DFT results

Crystal	Symmetry	Case	Theory	Remark	Result	experiment
ThSF₂	Pmmn	-	r2SCAN	-	formation energy from the elements -3.67 eV/atom	-
excess hole in strained MgO (ε = 0%, −1%)	-	-	HSE with exact exchange tuned to Koopmans' condition for each design	-	self-trapping energy 0.333 eV; hopping energy barrier ΔE_hop 0.0898 eV; residual energy E_res once the hole has left 0.000 eV	-
Ba₂Sb	I4/mmm	-	r2SCAN	-	cell volume per atom 43.8 Å^3/atom	-
crystal of GeO₂ with aluminum doping of 10^15 per cm³, thermally annealed at 1300 °C following 1300 °C growth at anion share 1 under hydrogen at 10^0 bar	-	-	VASP (PBEsol)	hydrogen from H2 or its compound with the anion, whichever gives it the lower chemical potential	acceptor ionization energy 0.112 eV	-
PtRbCsGe	R3m	-	r²SCAN+rVV10	-	formation energy from the elements -0.24 eV/atom	-
polar HfO₂ with an O3c vacancy next to Sn (Δμ(O) = −2 eV)	-	-	VASP (PBEsol, Makov-Payne)	-	trap depth of the first electron 2.67 eV; first-electron optical trap depth 3.86 eV; U value of the defect -0.279 eV	-
rhombohedral perovskite CeBaO₃	-	-	r2SCAN	-	ρ 6.30 g/cm3; ΔE vs. competing phases -36 meV per atom; cohesive energy per atom 6.33 eV/atom	CeBaO3 (perovskite type, Pnma): density 6.355 g/cm³ (X-ray cell volume)
SnTiO₄	Cmmm	-	r²SCAN+rVV10	-	electron effective mass m* 0.80 mₑ	-
orthorhombic Bi2Se3	Pnma	interstitial H	r²SCAN+rVV10, against HSE06's band edges	-	depth of the deepest CTL from the closest band edge 0.36 eV; donor level below the CBM 0.36 eV; acceptor level of interstitial hydrogen above the valence-band maximum 1.18 eV	-
Cu₄Cs₃Se₄	C2/m	-	PBE	-	formation energy from the elements -0.62 eV/atom	-
Si: silicon with 1 As and 1 B added, and 3 Si removed, structure 57ee57	-	-	our DFT code (PBEsol)	-	energy relative to the starting structure -0.36 eV	-
Ga-doped 4H-SiC (10^18.7 cm⁻³) grown at 2000 °C with an anion share of 1	-	-	VASP (PBEsol)	-	log10 of the free hole concentration p in cm⁻³ 17.99; compensating charge density (log10 of the value in cm⁻³) 14.39; supersaturation (μ − μ_sat) -0.538 eV	-
MoSe₂ (dopant: Nb, doping density: 10^20.3/cm³, growth: 950 °C at anion share 0.7)	-	-	VASP (PBEsol with hybrid band edges)	-	log10 of the free hole concentration p in cm⁻³ 19.53; acceptor ionization energy 0.147 eV; supersaturation (μ − μ_sat) -0.289 eV	-
AlLiH₄	I4₁/a	-	HSE06	-	computed Eg (direct) 5.02 eV	-
oxygen-bridged dimer H₃C–Si(O)(O)–O–Si–H on a surface strained by +1%	-	-	Quantum ESPRESSO (PBE, equivalent core)	-	Si 2p CLS (right atom) 1.34 eV	-
NbVO5	P21/c	-	r²SCAN+rVV10	-	formation energy from the elements -2.72 eV/atom	-
Cs₂IBr	Fm3̄m	substitutional barium impurity at the cesium site (BaCs)	HSE06	-	HSE06 acceptor ionisation energy of the defect, measured from the top of the valence band 5.34 eV	-
Na3TaI2F6	P-1	-	r²SCAN+rVV10	-	computed Eg (direct) 3.15 eV	-
Ga₄Zn₃Tl₂S₁₂	I4̄	(001)-oriented surface	r²SCAN+rVV10	-	semilocal IP 5.46 eV; semilocal EA 3.76 eV	-
Sn₂Ir₂Ba	P4/nmm	-	PBE	-	formation energy from the elements -0.41 eV/atom	-
niningerite (MgS)	-	-	r2SCAN	-	total magnetic moment per atom 0.00 μB/atom	-
Co₃Tc₃MgP₄	P6̄m2	-	PBEsol	-	ρ 7.49 g/cm3; DOS at the Fermi level 0.52 per eV per atom	-
BiAlO3	R-3	-	HSE06	-	computed band gap 4.08 eV	-
BaCl₂·H₂O	Pnma	-	r2SCAN	-	formation energy from the elements -2.00 eV/atom	formation enthalpy -1161 kJ/mol for BaCl2(H2O), or -2.005 eV/atom (298 K)
dimer structure with HO–Si(O)–Si–Br bonding	-	-	PBE	-	strain plus steric repulsion energy 0.78 eV per dimer; ionization energy 5.46 eV	-
Pt–AlP–GaP(110) heterostructure with 2 atomic planes of AlP	-	-	PBEsol line-up and work functions (HSE06 valence edge cancels)	-	Schottky pinning parameter S 0.12	-
Al₂EuGe₂	P3̄m1	-	r²SCAN+rVV10	-	ρ 5.33 g/cm3; ΔE vs. competing phases -85 meV per atom; cohesive energy per atom 4.12 eV/atom; DOS at the Fermi level 0.28 per eV per atom	-
GaCuBa₄Si₂	Cm	-	r2SCAN	-	total magnetic moment per atom 0.00 μB/atom	-
ZnNiF6	R-3	-	r2SCAN	-	electron–phonon contribution to dE_g/dT near 300 K (r2SCAN phonons, no thermal expansion) -0.855 meV/K	-
NbCsF₆	R3̄	-	r2SCAN	-	ρ 3.90 g/cm3; ΔE vs. competing phases -39 meV per atom; cohesive energy per atom 4.95 eV/atom	-
Ni₂NdCa	R3m	-	r2SCAN	-	cell volume per atom 24.8 Å^3/atom	-
Sr in 10 nm of Ga18In18N36	-	-	VASP (PBE+U)	-	trap energy measured from the top of the valence band 0.7751 eV; base-10 logarithm of the SRH lifetime τ_SRH -8.89 s; internal quantum efficiency under 1000 A/cm² injection 7.46 %	-